First-principles data

cubic SiGe7 (space group P-43m, no. 215), Ge-site C (next to 4 Ge), substituted fraction x = 1/56 by PET-OMat-S (machine-learned potential) -> substitution energy 2.2 eV
monoclinic Zr5Al2C3 (space group C2/m, no. 12), C-site B (site 1 of 2), substituted fraction x = 1/9 by r2SCAN meta-GGA -> substitution energy 1.4 eV
monoclinic BiSbSeTe2 (space group Cm, no. 8), Te-site Br (site 1 of 4), substituted fraction x = 1/12 by MACE-MPA-0+D3(BJ) (machine-learned potential) -> substitution energy -0.7 eV
cubic strontium titanate (space group Pm-3m, no. 221), Sr-site Ag, substituted fraction x = 1/8 by MACE-MPA-0 (machine-learned potential) -> substitution energy 6.8 eV